Compound  Symmetry  System  Functional  Remark  Result
α-quartz silica  -  Li(i)-N(O) associate, total spin moment of 1 μB in the +1 charge state and 0 μB in the 0 charge state  DD-r2SCAN  such barriers missed their lab check, and real ones can be far lower  classical capture barrier from the configuration-coordinate curves (hole capture at charge 0) 1.47 eV; Marcus capture barrier (hole capture at charge 0) 1.25 eV
gallium nitride  -  F(i)-P(N) associate, net magnetization 1 μB (q = +2), 0 μB (q = +1), metastable geometry for q = +1  HSE06  it has rearranged away from the named sites; one charge is never the lowest (negative U); such barriers missed their lab check, and real ones can be far lower  classical capture barrier from the configuration-coordinate curves (electron capture at charge +2) 0.84 eV; Marcus capture barrier (electron capture at charge +2) 0.28 eV; classical capture barrier from the configuration-coordinate curves (hole capture at charge +1) 0.25 eV; Marcus capture barrier (hole capture at charge +1) 0.28 eV
4H-silicon carbide  P6_3mc  V(Si)-P(Si) associate, Si_h–Si_k site pair, M(q = -2) = 1 μ_B, M(q = -3) = 0 μ_B  HSE06  the carrier changes its orbital on the way; such barriers missed their lab check, and real ones can be far lower  classical capture barrier from the configuration-coordinate curves (electron capture at charge -2) 0.00 eV; Marcus capture barrier (electron capture at charge -2) 0.00 eV
ferroelectric orthorhombic hafnium oxide  -  N(O), 3-coordinate O site, mean O–Hf bond length 2.10 Å, spin-only moments 1 μB (charge 0) and 0 μB (charge -1), charge -1 in a higher-lying local minimum  DD-r2SCAN  such barriers missed their lab check, and real ones can be far lower  classical capture barrier from the configuration-coordinate curves (electron capture at charge 0) 1.72 eV; Marcus capture barrier (electron capture at charge 0) 1.54 eV; classical capture barrier from the configuration-coordinate curves (hole capture at charge -1) 0.55 eV; Marcus capture barrier (hole capture at charge -1) 0.49 eV
sapphire (alumina)  -  F(O), total spin moment of 1 μB in the 0 charge state and 0 μB in the -1 charge state  r2SCAN  one charge is never the lowest (negative U); it has rearranged away from the named sites; one vibration describes it poorly; such barriers missed their lab check, and real ones can be far lower  classical capture barrier from the configuration-coordinate curves (hole capture at charge -1) 2.44 eV
diamond cubic Si  Fd-3m  C on Si's site next to interstitial Cl, net spin 0 μB at charge +1 and 1 μB at charge 0  r2SCAN  from an extrapolated curve; such barriers missed their lab check, and real ones can be far lower  classical capture barrier from the configuration-coordinate curves (electron capture at charge +1) 0.01 eV; Marcus capture barrier (electron capture at charge +1) 0.00 eV; Marcus capture barrier (hole capture at charge 0) 0.39 eV
bixbyite indium oxide  -  Mn(In), 6-coordinate In site, mean In–O bond length 2.19 Å, spin-only moments 3 μB (charge +1) and 4 μB (charge 0), charge +1 in a higher-lying local minimum  HSE06  the host also self-traps holes; such barriers missed their lab check, and real ones can be far lower  classical capture barrier from the configuration-coordinate curves (hole capture at charge 0) 0.04 eV; Marcus capture barrier (hole capture at charge 0) 0.01 eV
HZO  Pc  H(i)-C(O) associate, 2Hf+2Zr-coordinated O site (mean 2.19 Å), net spin polarization 1 μB in the 0 charge state and 0 μB in the -1 charge state, 0 state taken in its metastable configuration  DD-r2SCAN  one charge is never the lowest (negative U); such barriers missed their lab check, and real ones can be far lower  classical capture barrier from the configuration-coordinate curves (electron capture at charge 0) 1.27 eV; Marcus capture barrier (electron capture at charge 0) 1.26 eV
monoclinic zirconia  -  Zr(i), total spin moment of 0 μB in the +4 charge state and 1 μB in the +3 charge state  HSE06  an unsure charge correction; the host also self-traps holes; such barriers missed their lab check, and real ones can be far lower  classical capture barrier from the configuration-coordinate curves (hole capture at charge +3) 1.53 eV; Marcus capture barrier (hole capture at charge +3) 1.35 eV
β-Ga2O3  C2/m  Se on O's site, on the O site with 4 Ga neighbours at a mean 2.01 Å, net spin 0 μB at charge +6 and 1 μB at charge +5  r2SCAN  it has rearranged away from the named sites; one charge is never the lowest (negative U); an unsure charge correction; the host also self-traps holes; such barriers missed their lab check, and real ones can be far lower  classical capture barrier from the configuration-coordinate curves (hole capture at charge +5) 0.41 eV
MgO  Fm-3m  Ag on Mg's site, net spin 1 μB at charge 0 and 0 μB at charge -1  r2SCAN  such barriers missed their lab check, and real ones can be far lower  classical capture barrier from the configuration-coordinate curves (electron capture at charge 0) 1.04 eV; Marcus capture barrier (electron capture at charge 0) 1.29 eV; Marcus capture barrier (hole capture at charge -1) 0.18 eV